First-principles data

[DFT-r2SCAN] AuRhSnSe3 in Cmcm: worst-axis ρ_0λ = 62.3 ×10⁻¹⁶ Ω m²
[DFT-r2SCAN] Y2Si3 in Imm2: worst-axis ρ_0λ = 64.3 ×10⁻¹⁶ Ω m²
[DFT-r2SCAN] HoAu3 in Pmmn: worst-axis ρ_0λ = 20.3 ×10⁻¹⁶ Ω m²
[DFT-r2SCAN] Zr3NbBi in C2/m: worst-axis ρ_0λ = 34.4 ×10⁻¹⁶ Ω m²
[DFT-r2SCAN] NiPtCu in P4/nmm: worst-axis ρ_0λ = 11.9 ×10⁻¹⁶ Ω m², transport spin polarization P_t = 44 %
[DFT-r2SCAN] Y3PtIn3Sn2 in P-62m: worst-axis ρ_0λ = 26.1 ×10⁻¹⁶ Ω m²
[DFT-r2SCAN] ScFeCo2 in R-3m: worst-axis ρ_0λ = 20.5 ×10⁻¹⁶ Ω m², transport spin polarization P_t = 42 %
[DFT-r2SCAN] Ba3Pd7Ga2 in R-3m: worst-axis ρ_0λ = 37.0 ×10⁻¹⁶ Ω m²
[DFT-r2SCAN] Y8IrPd2 in C2/m: worst-axis ρ_0λ = 35.5 ×10⁻¹⁶ Ω m², transport spin polarization P_t = 5 %
[DFT-r2SCAN] SbP5 in P2_1/m: worst-axis ρ_0λ = 153 ×10⁻¹⁶ Ω m²
[DFT-r2SCAN] Sr3Ga4Ge2 in C2/m: worst-axis ρ_0λ = 40.6 ×10⁻¹⁶ Ω m²
[DFT-r2SCAN] MgV2Rh3 in P4/mmm: worst-axis ρ_0λ = 15.7 ×10⁻¹⁶ Ω m²
[DFT-r2SCAN] NiPd9Zn2 in P4/mmm: worst-axis ρ_0λ = 11.4 ×10⁻¹⁶ Ω m², transport spin polarization P_t = 18 %
[DFT-r2SCAN] MnNb4S8 in P6_3/mmc: worst-axis ρ_0λ = 84.4 ×10⁻¹⁶ Ω m², transport spin polarization P_t = -15 %
[DFT-r2SCAN] SrCu2Sb2 in P4/nmm: worst-axis ρ_0λ = 52.4 ×10⁻¹⁶ Ω m²
[DFT-r2SCAN] LaY3P4 in Cmmm: worst-axis ρ_0λ = 190 ×10⁻¹⁶ Ω m²
[DFT-r2SCAN] Hf2RhPt in Pmc2_1: worst-axis ρ_0λ = 17.9 ×10⁻¹⁶ Ω m²
[DFT-r2SCAN] W3Al in Cmmm: worst-axis ρ_0λ = 16.4 ×10⁻¹⁶ Ω m²
[r2SCAN+rVV10] GaSn5Te6 in C2/m: worst-axis ρ_0λ = 29.8 ×10⁻¹⁶ Ω m²
[DFT-r2SCAN] LaAs2P3 in P2_1/m: worst-axis ρ_0λ = 913 ×10⁻¹⁶ Ω m²
[DFT-r2SCAN] Pt2AuZn8 in Immm: worst-axis ρ_0λ = 17.4 ×10⁻¹⁶ Ω m²
[DFT-r2SCAN] Ti8MnGa2 in Immm: worst-axis ρ_0λ = 51.4 ×10⁻¹⁶ Ω m²
[DFT-r2SCAN] La2PdPt3In2 in P3m1: worst-axis ρ_0λ = 28.9 ×10⁻¹⁶ Ω m²
[DFT-r2SCAN] ordered SrRh2Sn0.5Ge1.5 in P-4m2: worst-axis ρ_0λ = 60.2 ×10⁻¹⁶ Ω m²
[DFT-r2SCAN] Ta6Ru5Pt in Immm: worst-axis ρ_0λ = 10.2 ×10⁻¹⁶ Ω m²
[DFT-r2SCAN] BaSr2Pt9 in R-3m: worst-axis ρ_0λ = 40.0 ×10⁻¹⁶ Ω m²
[DFT-r2SCAN] Ti3PN in Cmcm: worst-axis ρ_0λ = 32.3 ×10⁻¹⁶ Ω m²
[DFT-r2SCAN] Zr2NbZn6 in P6/mmm: worst-axis ρ_0λ = 19.4 ×10⁻¹⁶ Ω m²
[r2SCAN+rVV10] TlTe in I4/mcm: worst-axis ρ_0λ = 116 ×10⁻¹⁶ Ω m²
[DFT-r2SCAN] Np2AsN2 in P-3m1: worst-axis ρ_0λ = 40.9 ×10⁻¹⁶ Ω m², transport spin polarization P_t = 100 %
[DFT-r2SCAN] Sr2PdIn6 in P-3m1: worst-axis ρ_0λ = 17.4 ×10⁻¹⁶ Ω m²
[DFT-r2SCAN] Ho7Co4InGe12 in P4/m: worst-axis ρ_0λ = 56.8 ×10⁻¹⁶ Ω m²